DFT results

PBEsol on HSE06 geometries predicts that La on Zr's site in HfZrO4 in Pc (polar orthorhombic phase, Hf and Zr in alternate (001) planes, charge +2, spin 3/2, about C1 symmetry, nucleus: Zr with 7 O at 2.01 to 2.26 Å, 2.2 Å from the atom with the most spin) (remark: a lower, rearranged state exists; the ground state is unsure; the defect's images may have set the spin's place; the isotropic part lacks core polarization) has an axial hyperfine parameter b of ⁹¹Zr (defined by A∥ = a + 2b) of 0.16 MHz. r2SCAN on HSE06 geometries gives a H interstitial defect adjacent to a H interstitial defect in monoclinic ZrO₂ (charge +1, spin 1/2, about C1 symmetry, nucleus: Zr with 7 O at 2.05 to 2.29 Å, 3.32 Å from the atom with the most spin) (remark: hardly checked against measurements for such a metal; this charge is never the stable one; the orbital term is left out, and may be large; the isotropic part lacks core polarization; in a test radical the isotropic part was over 25% off the all-electron value) an axial hyperfine parameter b of ⁹¹Zr (defined by A∥ = a + 2b) of -1.28 MHz.